Calculated properties

DFT (r2SCAN) run on rhombohedral InBP2 in R3m, Te_P (4-fold site), 1-in-14 replacement finished: substitution energy = 2.1 eV
r2SCAN+SOC run on CaLi2, (10-10) film, about 11 Å thick, with Y for the outermost Ca finished: work function = 3.0 eV
DFT-PBEsol run on trigonal Cu2InAlO4 in P-3m1, neutral Al_Cu, calculated in a cell of 32 atoms finished: mean outward shift of the defect site's first shell of neighbours = -0.077 Å, largest shift of a host atom = 0.175 Å
DFT-PBEsol run on triclinic Ga4Sc3AlO12 in P1 finished: mean distance from Sc to its 4 nearest neighbours = 2.028 Å